Simulation summary

Within r²SCAN on r²SCAN+rVV10 geometries, a surface Mo atom (bonded to H and 10 Mo; level with the adsorbate-free surface's top heavy atom) beside reacted Ta(NMe2)5 (split into C8H24N4Ta (on Mo) and C2H6N (on Mo)) on bare Mo(110) (coverage 0.89 per nm²) (remark: other products may be lower) is found to have a Bader charge of Mo (ground state) of -0.04 e and a Bader charge of Mo (with the core hole, counting its charge) of -0.47 e.